{"formula": "cubic O3Y2", "sg": "Ia-3, #206", "case": "vanadium substitutional on Y, yttrium site having 6 oxygen neighbours, mean distance 2.28 Å, excess of spin-up over spin-down worth 0 μB at charge +2 and 1 μB at charge +1", "xc": "HISS", "remark": "such values missed their lab check", "emission bandwidth at 0 K for electron capture by a center of charge +2 [eV]": 0.61}
{"formula": "bare (-111) surface of monoclinic ZrO2", "case": "surface O atom (bonded to 2 Zr, and to Ti of the adsorbate; level with the adsorbate-free surface's top heavy atom; one of 2 alike) beside reacted TiI4 (split into I3Ti (on O and Zr) and I (on Zr)), 0.75 nm⁻² coverage", "xc": "r2SCAN+rVV10", "remark": "other products may be lower", "min. O-Zr bond distance [Å]": 2.24, "maximum O–Zr bond length [Å]": 2.31, "d(O–Ti_ads) [Å]": 1.84}
{"formula": "amorphous In-Zn oxide (In:Zn = 1:3)", "case": "Zn atom (bonded to 4 O; 3.71 Å from the defect) at an O vacancy holding one H (charge +1; as H on metal; the missing O was bonded to 4 Zn; nearest metals Zn at 1.9 Å, Zn at 2.0 Å, Zn at 2.0 Å, Zn at 3.0 Å and Zn at 3.5 Å)", "xc": "LAK on r2SCAN geometries", "remark": "such values missed their lab check; a learned potential made the glass", "⁶⁷Zn NQCC (C_Q) [MHz]": 22.6}
{"formula": "rutile O2Sn", "case": "H–Ga complex (H_i–Ga_Sn), charge 0, Cs symmetry, atom: the defect's H, with 1 O as neighbours", "xc": "r²SCAN", "largest principal self-force constant with all other atoms frozen [eV/Å²]": 41.5, "on-site IFC (intermediate axis, other atoms fixed) [eV/Å²]": 4.09, "smallest eigenvalue of the on-site force-constant matrix with all other atoms held fixed [eV/Å²]": 2.61, "ΔZPE (H − D, harmonic approximation) [meV]": 93}
{"formula": "3-atom Nb cluster on the bare m-HfO2(-111) surface", "case": "lowest-energy structure found, unreacted with the surface", "xc": "PBEsol", "remark": "the same calculation in r2SCAN+rVV10 missed its lab check; rests on an intact structure that is metastable against reacting with the surface", "−E_form per atom of the adsorbed cluster, relative to isolated adatoms (positive = stable) [eV]": 2.26, "E_detach (one atom to an isolated adatom) [eV]": 3.55}
{"formula": "Ge-substituted InN (P63mc, In-site dopant fraction 1.39%, dopant density 4.5×10²⁰ cm⁻³)", "case": "neutral dopants in a periodic supercell, undoped r2SCAN lattice parameters, without SOC", "xc": "LAK on r2SCAN geometries", "remark": "not checked against measurements", "ΔE_VBM (doped minus undoped, host cores aligned) [eV]": -0.021, "spectral weight retained by the valence band edge [%]": 97, "Ge contribution to the valence band maximum [%]": 0.1, "ΔEC on doping (host-core aligned) [eV]": -0.039, "retained spectral weight at the conduction band minimum (CBM) [%]": 99, "fraction of the conduction band edge state on germanium [%]": 0.7}
{"formula": "hydrogen interstitial (H_i) in amorphous In-Sn oxide with In:Sn = 9:1", "case": "structure 3, 153 atoms per cell, EF = EC, μ = ½E(H2)", "xc": "r²SCAN", "remark": "a learned potential made the glass; not checked against measurements; includes a lasting rearrangement of the glass", "formation energy E_f at the most favorable site for OH with two neighboring trapped electrons at charge -1 [eV]": 0.90}
{"formula": "polar o-phase (Pca21) Hf0.5Zr0.5O2 (001) film with 4 layers of metal ions and vacuum on both sides", "case": "P ∥ c, alt. Hf/Zr planes, 1×2 cell, 1 O²⁻ per 53 Å² relocated from (−) face to (+) face", "xc": "HSE06 on r2SCAN+rVV10 geometries", "remark": "not checked against measurements; it may have no barrier to the lower form; only metastable; the k-mesh can miss a band edge", "electron affinity χ of the positively poled surface, referenced to the bulk conduction band minimum [eV]": 2.72, "electron affinity from the bulk CBM at the negative polar surface [eV]": 2.97}